First-principles data

| crystal | system | theory | remark | quadrupole coupling C_Q of ²H [MHz] | field-gradient asymmetry η |
|---|---|---|---|---|---|
| reduced-density amorphous InGaZnO₄ (ρ = 5.24 g cm⁻³) | H atom (of a hydroxyl; nearest O at 0.964 and 2.64 Å; its O has Ga at 1.95 Å (which has 5 O), In at 2.28 Å (6 O)) at interstitial H (charge -1; as a hydroxyl; nearest metals Ga at 2.4 Å, Zn at 2.8 Å, In at 2.9 Å, Ga at 3.0 Å and Ga at 3.2 Å) | HSE06 on r2SCAN geometries | such values missed their lab check, which had only other elements; a learned potential made the glass; it may ionize in a larger cell; metals trap two of the electrons, and in HSE06 such forms are almost never as stable as charge +1; includes a lasting rearrangement of the glass | 0.310 | 0.05 |